1. orthorhombic dysprosium aluminate: HISS maximum local spin moment 4.925 μ_B; vs lab value: ordered moment = 9.2 μB (orthorhombic perovskite, for Dy)
2. HCrO2 (Cc, No. 9): vdW-DF-C09 maximum local spin moment 2.680 μ_B
3. perovskite yttrium orthoferrite: DFT-HSE06 (remark: doubtful: the run may have ended in a false, metastable or unconverged electronic or spin state) maximum local spin moment 2.708 μ_B
4. Ag2RuBr6 (R-3, No. 148), two-dimensional structure, N = 2 layers: HISS maximum local spin moment 1.796 μ_B